{"formula": "the reaction ZrHCp2Cl* → ZrCp2Cl* + H* on Al-terminated D023-ZrAl3(110)", "xc": "rev-vdW-DF2", "remark": "an earlier saddle may be higher", "Zr-H distance in the transition state (breaking bond) [Å]": 2.69, "magnitude of the transition state's imaginary frequency (rigid slab) [cm-1]": 23, "net Bader charge on the adsorbate in the transition state [e]": -1.07, "zero-point correction to the forward barrier [eV]": -0.09}